crystal; symmetry; system; functional; eQV_zz/h at the ⁷⁵As nucleus [MHz]; net spin within the atom's Voronoi cell [electrons]
zinc-blende GaAs; F-43m; interstitial Fe, charge +1, spin 3/2, about C3v symmetry, nucleus: As with 4 Ga at 2.39 to 2.46 Å, 5.01 Å from the atom with the most spin; r2SCAN on HSE06 geometries; 36.9; 0.008